LAK on r2SCAN geometries gives an O atom (neighbours Ga at 1.77 Å (which has 3 O), Ga at 1.88 Å (5 O), Zn at 2.00 Å (4 O); 3.02 Å from the defect) at an O vacancy (charge +1; the missing O was bonded to 2 Ga and 1 Zn; nearest metals Ga at 1.8 Å, Ga at 1.8 Å, Zn at 2.4 Å, Ga at 3.9 Å and In at 3.9 Å) in InGaZnO$_{4}$ in the amorphous phase (remark: a learned potential made the glass; this form is never the stable one in HSE06) a spin-up minus spin-down s-electron count in the atomic PAW sphere of 0.003 electrons and an α minus β p-electron population in the atom's PAW sphere of 0.065 electrons.
LAK on r2SCAN geometries predicts that a Ga atom (neighbours O at 1.83, 1.90, 2.00 and 2.03 Å; nearest metal Ga at 2.74 Å; 1.71 Å from the defect) at an O vacancy (charge +1; the missing O was bonded to 3 Ga; nearest metals Ga at 1.7 Å, Ga at 1.7 Å, Ga at 1.8 Å, Ga at 3.7 Å and Ga at 3.7 Å) in amorphous Ga2O3 (remark: a learned potential made the glass; this form is never the stable one in HSE06) has a spin-up minus spin-down s-electron count in the atomic PAW sphere of 0.056 electrons, an α minus β p-electron population in the atom's PAW sphere of 0.050 electrons and a d-projected spin population within the atomic PAW sphere of 0.013 electrons.